## bare monoclinic-phase HfO$_2$ (-111) substrate, Cl atom (in C2H6ClSi; bonded to Si, and to Hf of the surface) of reacted SiMe2Cl2 (split into C2H6ClSi (on Hf and O) and Cl (on Hf)), coverage 0.76 per nm²
PBEsol ΔSCF on r2SCAN+rVV10 geometries results
remark: its lab check passed, but had no case like this; other products may be lower
Cl 2p3/2 core-level binding energy (CLBE, from the surface's pre-adsorption vacuum level, aligned to one measured peak): 205.22 eV

## quartz (silica) (P3$_2$21, trigonal), Li$_{\mathrm{i}}$-Ga$_{\mathrm{Si}}$ pair, charge +1, spin 1/2, about C1 symmetry, nucleus: O with 2 Si at 1.59 to 1.64 Å, 2.52 Å from the atom with the most spin
HSE06 results
remark: HSE06, which gave the structure, may spread the hole too far
p-projected spin magnetization within the atom's PAW sphere: 0.067 electrons